At the r2SCAN+rVV10//rev-vdW-DF2 level, the reaction chd* → cyclo[CH2CHCHCHCHCH]* + H* on Mo(110) precovered with 10.7 H per nm² (1.12 nm² cell, chd: 1,3-cyclohexadiene) (remark: the same calculation in rev-vdW-DF2 missed its lab check on clean surfaces' barriers; any barrier to entering the layer is left out) shows a transition-state energy referenced to the vapor-phase reactant of -2.44 eV. According to optB88-vdW//rev-vdW-DF2, the reaction RuCp2* → Ru(cyclo[CCHCHCHCH])(Cp)* + H* on Ru(0001) precovered with 7.5 H per nm² (1.59 nm² cell) (remark: the same calculation in rev-vdW-DF2 missed its lab check on clean surfaces' barriers; any barrier to entering the layer is left out) has a transition-state energy referenced to the vapor-phase reactant of -0.76 eV. At the RPBE//rev-vdW-DF2 level, the reaction SiHCl3* → SiHCl2* + Cl* on Rh(111) (remark: it probably has a faster way to split) shows a transition-state energy referenced to the vapor-phase reactant of 1.17 eV.